Simulation summary

SnZnCrSe4 (Imma), Au substitutional on Sn (Au(Sn)), 1 in 4 by r²SCAN+rVV10 (remark: doubtful: it includes the strain energy of another functional's geometry) -> substitution energy 1.16 eV
(11-20) Rh2NiAl4 surface (R-3m), 10.3 Å film by DFT (PBEsol) -> vacuum work function 4.79 eV
NbWMo2Te8 (P-6m2), Se substitutional on Te (Se(Te)) (site 1 of 4), 1 in 32 by r²SCAN+rVV10 -> unit-cell parameter a 3.569 Å, c 28.19 Å, ⟨d_NN⟩ (dopant site, 3-fold coordination) 2.557 Å, ΔV_atom/V_atom -0.612 %
Sn2GeSi3N8 (R3m), neutral vacant Si site (Va(Si)), 28-atom cell by r2SCAN meta-GGA (remark: doubtful) -> total magnetization of the cell 4 μB